Crystal, Symmetry, System, Functional, Remark, Result
the aqueous oxidation of the Ge-Ge bond of GeH(GeH3)(OH)-GeH3 (a cluster model of germanium) by HO2⁻, -, "3 further explicit waters, etchant at 1 mol/L, an alternative to the lowest path found, multistep oxidation", LC-ωPBE-D3(BJ)/SMD//B3LYP-D4, "this method missed its lab check; rough, as a constrained structure stands in for a saddle; ωB97M-V's barriers for Ge and SiGe are far above those from measured etch rates", Gibbs energy of activation at 25 °C taken as the largest increase from the reactants or any preceding minimum 117.1 kJ/mol
the reaction CH3NH* → CH3N* + H* on Si/Ti-terminated C54-TiSi2(131) (axes a < b < c), -, -, rev-vdW-DF2, -, N-H separation at the saddle point for the dissociating bond 1.36 Å; TS imaginary mode frequency with a frozen slab (absolute value) 1191 1/cm; q_Bader(ads) at the TS -1.20 e; ZPE correction to the forward barrier -0.19 eV
intralayer W interstitial in freestanding monolayer 2H-WSe2 under 4% biaxial tensile strain, -, -, HSE06, not checked against measurements, binding energy of the free neutral atom to the sheet (positive if bound) 4.59 eV
cubic Laves phase Al2Lu, Fd-3m, -, r²SCAN + SOC, not checked against measurements, (ħω_p)² 18.5 eV²
"methylated amorphous SiO2 (a model of SiOCH), with 2.8 Si-CH3 and 1.4 OH per nm²", -, "reaction Ru(tmm)(CO)3 → Ru(tmm)(CO)2* + CO (Ru(tmm)(CO)3 = tricarbonyl(trimethylenemethane)ruthenium) at a full inhibitor layer of butyltrihydroxysilane (bound by Si(nBu)(OH)3 → SiC4H11O3* + H*; 2.8 per nm²), less one molecule per cell,, 1.45 nm² cell", optB88-vdW//r²SCAN+rVV10, "not checked against measurements; from a constrained structure, not a true saddle; one patch of a glass that a learned potential made; the slab may have a lower form", "transition-state energy relative to the separated reactants 0.99 eV; activation energy E_a referenced to the adsorbed state 1.99 eV; shift of the transition-state energy by the inhibitor, inhibited less uninhibited surface, each at its best site 0.05 eV"
C16 RhZr2, -, r2SCAN structure, HSE06 + Boltzmann transport with a constant mean free path, not checked against measurements; the lattice has imaginary phonons at 295 K in one or more functionals, "orbital MR (B ⊥ I, Bλ = 100 T nm, three-axis average) 1.8 %; orbital MR (B ⊥ I, Bλ = 1000 T nm, three-axis average) 51 %; longitudinal orbital magnetoresistance Δρ/ρ at Bℓ = 100 T nm, averaged over three axes 0.85 %; longitudinal orbital magnetoresistance Δρ/ρ at Bℓ = 1000 T nm, averaged over three axes 17 %"
subsurface O_i in Nb(110), -, "1.6 O atoms/nm², most stable site up to 2.15 Å deep", rev-vdW-DF2, -, O z-coordinate relative to the top atoms of the clean slab (positive towards vacuum) -0.93 Å; distance from the oxygen atom to its nearest niobium neighbor 2.04 Å; net Bader charge of O -1.33 e
bilayer of α-In2Se3-type In2S3 (fourfold side up) on α-In2Se3-type In2S3 (fourfold side down) sliding from AbBcA BaCcB to AbBcA CbAaC stacking, -, "sites lettered from the bottom, anions in capitals", optB86b-vdW, "the same calculation in r2SCAN+rVV10 missed its lab check; a layer's own planes slip at some shifts, so it may keep its form only by symmetry; sensitive to the choice of valence shells", shear domain wall width (Frenkel-Kontorova model) 3.39 nm